## wurtzite AlN in P63mc, Zr on Al's site, charge 0, spin 1/2, about Cs symmetry, nucleus: N with 3 Al at 1.85 to 1.87 Å and 1 Zr at 2.13 Å, 2.13 Å from the atom with the most spin
r2SCAN on HSE06 geometries results
remark: the sign means little, as η is near 1
CQ(¹⁴N): 0.55 MHz

## h-BN in P6₃/mmc, N antisite on the B site complexed with a Mg dopant on a B site, at the measured lattice, charge 0, spin 1/2, about C1 symmetry, nucleus: N with 3 N at 1.31 to 1.41 Å, part of the defect and with the most spin
r2SCAN on HSE06 geometries results
CQ(¹⁴N): -5.73 MHz
spin-up minus spin-down electron count in the atom's Voronoi cell: 0.421 electrons

## wurtzite GaN, S dopant on a N site complexed with a Ca dopant on a Ga site, charge +1, spin 1/2, about Cs symmetry, nucleus: N with 4 Ga at 1.92 to 1.96 Å, 2.86 Å from the atom with the most spin, mean of 2 alike
r2SCAN on HSE06 geometries results
CQ(¹⁴N): 0.24 MHz
spin-up minus spin-down electron count in the atom's Voronoi cell: 0.066 electrons

## β-Si₃N₄, Si antisite on the N site complexed with an Al dopant on a Si site, charge +1, spin 1/2, on the N site with 3 Si at a mean 1.73 Å, about C1 symmetry, nucleus: N with 2 Si at 1.70 to 1.71 Å and 1 Al at 1.78 Å, 2.94 Å from the atom with the most spin
r2SCAN on HSE06 geometries results
remark: this charge is never the stable one; the sign means little, as η is near 1
CQ(¹⁴N): 1.22 MHz